Computed values

| Compound | Method | Remark | Result |
|---|---|---|---|
| rhombohedral KLaS2 (10-14)/cubic SrTiO3 (100) | r2SCAN+rVV10 with HSE06 band edges | - | valence-band edge of KLaS2 above that of SrTiO3 1.36 eV; conduction-band edge of KLaS2 above that of SrTiO3 1.47 eV |
| orthorhombic In4Se3 (010)/tetragonal AlInAs2 (100) [zincblende (110)] | r2SCAN+rVV10 with HSE06 band edges | - | valence-band edge of In4Se3 above that of AlInAs2 0.203 eV; conduction-band edge of In4Se3 above that of AlInAs2 -0.572 eV |
| tetragonal PbTiO3 (100)/tetragonal BaTiO3 (100) | r2SCAN+rVV10 with HSE06 band edges | - | valence-band edge of PbTiO3 above that of BaTiO3 0.867 eV; conduction-band edge of PbTiO3 above that of BaTiO3 0.440 eV |
| cation-ordered rock-salt Li3NbO4 (110)/rhombohedral NaErS2 (10-14) | r2SCAN+rVV10 with HSE06 band edges | 4f levels left out | valence-band edge of Li3NbO4 above that of NaErS2 -2.28 eV; conduction-band edge of Li3NbO4 above that of NaErS2 0.0687 eV |
| orthorhombic LiC (011)/cubic RbBr (100), lattice match 2 | r2SCAN+rVV10 with HSE06 band edges | - | valence-band edge of LiC above that of RbBr 0.750 eV; conduction-band edge of LiC above that of RbBr 0.0328 eV |
| cubic SrTe (100)/rock-salt NaI (100), lattice match 2 | r2SCAN+rVV10 with HSE06 band edges | - | valence-band edge of SrTe above that of NaI 1.79 eV; conduction-band edge of SrTe above that of NaI -0.478 eV |
| tetragonal PbTiO3 (100)/cubic BAs (110) | r2SCAN+rVV10 with HSE06 band edges | - | valence-band edge of PbTiO3 above that of BAs -1.59 eV; conduction-band edge of PbTiO3 above that of BAs -0.486 eV |
| orthorhombic Al4CO4 (110)/hexagonal AlN (10-10) | r2SCAN+rVV10 with HSE06 band edges | - | valence-band edge of Al4CO4 above that of AlN 0.111 eV; conduction-band edge of Al4CO4 above that of AlN -0.325 eV |
| rhombohedral CaCN2 (01-12)/rhombohedral Sb2Te3 (0001) | r2SCAN+rVV10 with HSE06 band edges | - | valence-band edge of CaCN2 above that of Sb2Te3 -0.845 eV; conduction-band edge of CaCN2 above that of Sb2Te3 3.80 eV |
| cubic Li2AgSb (110)/cubic CdTe (110) | r2SCAN+rVV10 with HSE06 band edges | - | valence-band edge of Li2AgSb above that of CdTe 1.75 eV; conduction-band edge of Li2AgSb above that of CdTe 1.12 eV |
| hexagonal ZnS (10-10) [4H polytype]/tetragonal PbTiO3 (100) | r2SCAN+rVV10 with HSE06 band edges | - | valence-band edge of ZnS above that of PbTiO3 0.517 eV; conduction-band edge of ZnS above that of PbTiO3 1.10 eV |
| orthorhombic CaMnO3 (100)/post-perovskite CaPtO3 (110) | r2SCAN+rVV10 with HSE06 band edges | - | valence-band edge of CaMnO3 above that of CaPtO3 -1.02 eV; conduction-band edge of CaMnO3 above that of CaPtO3 -2.22 eV |